a V7Si(100) slab [I4/mmm] (8.4 Å film) was studied in DFT (LDA) (remark: doubtful: it includes the strain energy of another functional's geometry), where its E_surf equals 2.76 J/m². Within DFT-PBEsol, the (100) surface of Ba2Au [I4/mcm] (3.9 Å film) is found to have an E_surf of 0.46 J/m². In the lab, Fe (δ, Im-3m) shows a mean surface energy of 2.08 J/m² (at the melting point). Within SCAN+rVV10, a Fe(10-10) slab [P6/mmm] (7.8 Å film) (remark: doubtful: it includes the strain energy of another functional's geometry) is found to have an E_surf of 1.65 J/m². Within DFT-HSE06, a LuSeO3F(010) slab [P21/m] (13.8 Å film) (remark: doubtful: the cells may differ in a second way, such as a distortion that only some of them made, so their differences needn't come from the stated change) is found to have an E_surf of 0.43 J/m².